First-principles data

r2SCAN+rVV10 run on SrAuCrTe3 in P21/m finished: Te 5p orbital occupancy per atom = 4.7, DOS-weighted average of E − EF over occupied Te 5p states = -3.22 eV
DFT-r2SCAN run on Rh2PtIn3 in P-3m1 finished: ε″ (interband, 3 eV) = 12, ε″ (interband, 5 eV) = 8.8
DFT-r2SCAN run on InPtMgCa in Cmc2_1 finished: CIE L* = 76, CIELAB red-green coordinate a* = 9, CIE 1976 b* coordinate = 2, chroma (C*ab) = 9
DFT-r2SCAN run on Sn4Mg7La3 in C2/m finished: elastic constant C46 = 0.4 GPa
DFT-r2SCAN run on K4RbH5 in C2/m finished: distance to the convex hull = 3 meV per atom, atomization energy per atom = 1.86 eV/atom, mass density = 1.74 g cm⁻³
DFT-r2SCAN run on Ru4Sr4O11 in Pm finished: bare plasma frequency ωpl = 1.90 eV, Fermi velocity vF (rms) = 2.30 ×10⁵ m/s, ρ0λ product = 37.1 ×10⁻¹⁶ Ω m², minimum plasma frequency = 1.73 eV, max. plasma freq. = 2.04 eV, ρλ along the most favorable axis = 35.2 ×10⁻¹⁶ Ω m²
DFT-r2SCAN run on Mn12Sc2Si7 in P-6 finished: E_form = -0.40 eV/atom
r2SCAN+rVV10 run on In4As3P in Pmm2 finished: principal component of the electric field gradient at the phosphorus site = 0.53 ×10²¹ V/m², EFG asymmetry parameter η at the P site = 0.72